Compound  Symmetry  System  Method  Remark  Result
wurtzite AlN doped with La (16.7% of all cation sites), with the dopants restricted to alternating c-planes  -  stress-free, Al40La8N48 cell  DFT-r2SCAN  the same calculation in r2SCAN+rVV10 missed its lab check  kt2 (electromechanical coupling) 3.3 %
hydroxylated m-ZrO2(-111) surface (4.5 bridging OH/nm²)  -  bis(cyclopentadienyl)dihydridomolybdenum adsorbed, 1.33 nm² cell  r²SCAN+rVV10  includes a rearrangement of the surface  shortest distance from the molecule's H to the surface's Zr 2.31 angstrom; q_Bader of the adsorbed molecule 0.05 e
V on Ti's site in amorphous Ti42C17N41  -  mean over sites  PBEsol on r²SCAN geometries  not checked against measurements; a learned potential made the glass; sites were chosen for an easy hop of the host's atom  impurity–vacancy binding energy with a neighboring V_Ti (positive values mean attraction) 0.08 eV; migration barrier into a neighboring Ti vacancy 1.80 eV; ΔE_a vs Ti self-diffusion, vacancy hop (barrier difference − binding) 0.35 eV
ferroelectric LiNbO3  R3c  C on Li's site  DFT-HSE06  this charge state isn't settled  nearest-neighbor C-O distance (charge state +3) 1.29 angstrom; displacement of C from the lattice site in charge state +3 0.68 angstrom; nearest-neighbor C-O distance (charge state +1) 1.40 angstrom; displacement of C from the lattice site in charge state +1 2.00 angstrom
RuCp2 adsorbed on Ru(10-15)  -  -  optB88-vdW//rev-vdW-DF2  the same calculation in rev-vdW-DF2 missed its lab check on binding energies; some starts fell apart, so it may be short-lived  adsorption Gibbs free energy ΔG_ads(T, p) at T = 200 °C and p = 10 Pa, harmonic approximation -2.20 eV; adsorption Gibbs free energy ΔG_ads(T, p) at T = 300 °C and p = 10 Pa, harmonic approximation -1.94 eV; adsorption Gibbs free energy ΔG_ads(T, p) at T = 400 °C and p = 10 Pa, harmonic approximation -1.69 eV
methylated a-SiO2 slab modeling SiOCH, bearing 2.8 Si-CH3 groups and 1.4 OH groups per nm²  -  dicarbonyl(cyclopentadienyl)(ethyl)ruthenium adsorbed, 1.45 nm² cell  HSE06-D3(BJ)//r²SCAN+rVV10  not checked against measurements; one patch of a glass that a learned potential made; the slab may have a lower form  ΔE_ads for the molecularly adsorbed state (negative = stable) -0.85 eV
gaseous SbCl(OMe)  -  name: chloro(methoxo)antimony  ωB97M-V//ωB97X-D3(BJ)  not checked against measurements  EA (adiabatic) 1.54 eV
NH3-covered Si-terminated NiSi2(111)  -  1.15 nm² cell  harmonic free energies on optB88-vdW//rev-vdW-DF2  not checked against measurements; rough, and ignores reactions  θ_eq(200 °C, 10 Pa NH3) 0.0 per nm²; θ_eq(300 °C, 10 Pa NH3) 0.0 per nm²; θ_eq(400 °C, 10 Pa NH3) 0.0 per nm²
the second transition state in the aqueous oxidation of the Si-H bond of Si(GeH3)(SiH3)(OH)-H (a cluster model of SiGe) by HO2⁻  -  3 further explicit waters, etchant at 1 mol/L, multistep oxidation; at this point: H-O forms, Si-H breaks, O-O breaks and H transfer  ωB97M-V/SMD//B3LYP-D4  -  Si-H Wiberg bond order (bond to the leaving group) 0.53; IAO charge on the central Si atom 0.91 e; IAO-derived partial atomic charge on the H being displaced -0.17 e
amorphous In-Ga-Zn-O (In:Ga:Zn = 2:1:1)  -  O atom (bonded to 3 In and 1 Ga at 1.82 to 2.35 Å), defect-free, quenched sample 4  r²SCAN with semicore states  such values missed their lab check; a learned potential made the glass  oxygen-17 quadrupolar coupling C_Q -3.41 MHz
PI⁺ + I + 2e⁻ channel in electron ionization of gaseous PI2  -  -  ωB97M-V//ωB97X-D3(BJ)  not checked against measurements  thermochemical threshold at 0 K 10.54 eV
clean Si(001)-2x1  -  reaction SiH3CH3(g) → SiH2CH3* + H* (dissociative adsorption; SiH2CH3 goes to the P atom and H to the Si atom) at the two atoms of one dimer (bare Si and bare P), 2.36 nm² cell  RPBE//r²SCAN+rVV10  not checked against measurements  adsorption energy before reaction, E(adsorbed) − E(separated) 0.17 eV; reaction energy with the separated reactants as the zero of energy, to the product -0.96 eV
N-terminated rock-salt TiN(111) / bcc Mo(110) junction  -  listed from the bottom up, matched at 9:10 surface cells, strained by up to 0.7%, close-packed rows parallel  DFT-PBEsol  the same calculation in r2SCAN missed its lab check; an idealized interface  work of adhesion between TiN (bottom) and Mo (top) 5.59 J/m^2
titanium  P63/mmc, No. 194  glide on (11-22) with slip vector 1/3[-1-123]  DFT-r2SCAN  -  length of the slip vector, b 5.490 angstrom
wurtzite gallium nitride  -  H-for-N substitution, neutral, H relaxed off the site, like an interstitial beside a vacancy, averaged over directions  PBEsol (partly with r²SCAN force constants) + T-matrix and Boltzmann transport  the same calculation in r2SCAN missed its lab check; from a small supercell, whose images affect the defect strongly  lattice thermal conductivity (LTC) with 1 × 10^17 defects/cm^3 at T = 300 K 224 W/(m·K); phononic thermal conductivity at 300 K with 1 × 10¹⁸ defects per cubic centimeter 217 W/(m·K); lattice heat conductivity for 1 × 10¹⁹ defects per cubic centimeter at 300 K 173 W/(m·K); 300 K lattice thermal conductivity at a defect density of 1E20 cm-3 79.1 W/(m·K)
wurtzite GaN with Yb on 16.7% of the cation sites  -  stress-free, one quasi-random Ga40Yb8N48 cell  DFT-r2SCAN  not checked against measurements  kt2 (electromechanical coupling) 4.8 %
bare (101)-oriented anatase TiO2 substrate  -  ordered monolayer of the carboxylic acid C11H5F17O2 (R-COOH → RCOO* + H*, R = 1H,1H,2H,2H-perfluorodecyl, H* on a surface anion), 2.58 molecules per nm², 1 per cell  rev-vdW-DF2  this kind of calculation missed its lab check  height of the monolayer's topmost atom above that of the uncoated surface, excluding hydrogen atoms 10.9 angstrom
tantalum carbide  Fm-3m, No. 225  bound H–vacancy pair, with the vacancy on the Ta site,, H next to 1 C  DFT-r2SCAN  -  Bader charge on H 0.10 e; Bader atomic volume of hydrogen 3.4 Å^3
SiMe4 adsorbed on bare Si(100), with buckled dimers (p(2×2))  -  coverage 0.85 per nm², intact  r²SCAN+rVV10  -  adsorbate net charge from Bader analysis -0.01 e; ΔE_vac on adsorption -0.29 eV
amorphous HfO2 film surface with an areal OH density of 6.7/nm²  -  reaction Hf(NMe2)4 → HfC8H24N4(H)* (in which the surface's O-H bond parts, with what it took from the surface in brackets; Hf(NMe2)4 = tetrakis(dimethylamido)hafnium) at a full inhibitor layer of pivalic acid (bound by tBuCOOH + OH* → C5H9O2* + H2O; 3.3 per nm²), less one molecule per cell,, 1.19 nm² cell  r²SCAN+rVV10  not checked against measurements; a product has no bond to the surface, and might desorb; one patch of a glass that a learned potential made  energy of the adsorbed products relative to the separated reactants -0.65 eV
adsorbed CH2C(N)NH2 on Ni/Si-terminated NiSi(111)  -  -  rev-vdW-DF2  -  d_max(N-H) within the adsorbate 1.02 angstrom
Cu2O(100) with a bridging OH density of 5.6 nm⁻², as a model of the native oxide on Cu  -  reaction Mo(C6H6)2 → Mo(C6H6)* + C6H6, 1.43 nm² cell, gas at 10 Pa  transition-state theory on r²SCAN+rVV10  this method missed its lab check on sticking probabilities; a higher saddle may lie on the way; a lower path may exist; an unconfirmed saddle; its electronic state is in doubt; with estimated vibrations  Arrhenius E_a of the reaction from the adsorbed state at 250 °C 1.67 eV; base-10 logarithm of the Arrhenius A factor for reaction from the adsorbed precursor state in s⁻¹ at 250 °C 13.6; log10 of the rate constant from the adsorbed state in s⁻¹ at 250 °C -2.6
c-boron nitride  -  As-for-B substitution, neutral, 1e20 defects/cm³  PBEsol (partly with r²SCAN force constants) + T-matrix and Boltzmann transport  the same calculation in r2SCAN missed its lab check; from a small supercell, whose images affect the defect strongly  average mass-only phonon-defect scattering rate at 3 THz 0.80 ns⁻¹; average mass-only phonon-defect scattering rate at 4 THz 3.3 ns⁻¹; average mass-only phonon-defect scattering rate at 6 THz 45 ns⁻¹; average mass-only phonon-defect scattering rate at 8 THz 500 ns⁻¹; average mass-only phonon-defect scattering rate at 12 THz 94 ns⁻¹; average mass-only phonon-defect scattering rate at 16 THz 66 ns⁻¹
cleavage of the ScClI–Cl bond in gas-phase ScCl2I  -  -  B2GP-PLYP-D3(BJ)//ωB97X-D3(BJ)  not checked against measurements  bond dissociation energy at 0 K 5.22 eV